An O atom (bonded to 3 In and 1 Ga; 3.65 Å from the defect) at an O vacancy (charge 0; the missing O was bonded to 3 In and 1 Ga; nearest metals In at 1.9 Å, In at 2.1 Å, In at 2.4 Å, Ga at 2.4 Å and Ga at 3.7 Å) in a-InGaZnO (In:Ga:Zn = 3:2:1) was studied in r2SCAN (remark: not checked against measurements; a learned potential made the glass; it may ionize in a larger cell; with the core hole its sign may differ), where its initial-state O 1s core-level binding energy shift relative to the O average in the defect-free film equals 0.11 eV and its initial-state oxygen 1s core-electron binding energy minus that of the same atom without the defect equals -0.26 eV.
An O atom (bonded to 4 In; to 3 In without the defect; 3.45 Å from the defect) at interstitial H (charge -1; as a hydroxyl; nearest metals Ga at 2.4 Å, In at 2.6 Å, Ga at 2.8 Å, In at 3.0 Å and In at 3.1 Å) in amorphous In-Ga-O with In:Ga = 2:1 was studied in r2SCAN (remark: not checked against measurements; a learned potential made the glass; metals trap two of the electrons, and in HSE06 such forms are almost never as stable as charge +1; without the cell's charged background, about 0.2 eV higher per unit of positive charge; with the core hole its sign may differ), where its initial-state O 1s core-level binding energy shift relative to the O average in the defect-free film equals -0.13 eV and its initial-state oxygen 1s core-electron binding energy minus that of the same atom without the defect equals 0.14 eV.